Computed values

compound & space group & theory & remark & Θ$_D$ (elastic) [K] \\
\hline
Ag$_5$Au$_3$ & Pmm2 & MACE-MPA-0 (machine-learned potential) & - & 180.2 \\
Pt2Ni3GeSi3 & Amm2 & PET-OMat-S (machine-learned potential) & - & 243.4 \\
Hg$_3$MgSTe$_3$ & Amm2 & PBEsol & - & 145.6 \\
Al$_2$In$_3$N$_3$P$_2$ & Cm & PBEsol & - & 411.4 \\
CdHfO$_5$Ti & Cmc2$_1$ & MACE-MPA-0 (machine-learned potential) & - & 387.1 \\
NaCl-type calcium monotelluride & - & HSE06 & - & 251.9 \\
TaMoSiC3 & Cm & PBEsol & - & 440.9 \\
IrMn$_2$Si & F$\bar{4}$3m & PBEsol & - & 452.3 \\
Cu$_2$HfSe$_3$ & P2$_1$/m & PET-MAD-S 1.6 (machine-learned potential) & - & 212.5 \\
Ba$_2$SSe$_3$Zn$_2$ & Pm & PBEsol & - & 184.1 \\
CuNi$_2$Ti$_5$ & I4/mmm & EAM (force field) & - & 321.6 \\
FePt$_6$ & Immm & SevenNet-0 (machine-learned potential) & doubtful: it relaxed to a cell whose proportions differ from the given one's by over 8% & 192.6 \\
CaCs$_2$I$_4$ & I4/mmm & PBEsol & - & 103.8 \\
ordered Al$_{0.6}$Ga$_{0.4}$P & Imm2 & PBEsol & - & 482.1 \\
BiK$_2$S$_2$SbSe$_2$ & Cm & PET-MAD-S 1.6 (machine-learned potential) & - & 196.8 \\
Nb4Co5NiAl2 & Amm2 & r2SCAN & - & 467.5 \\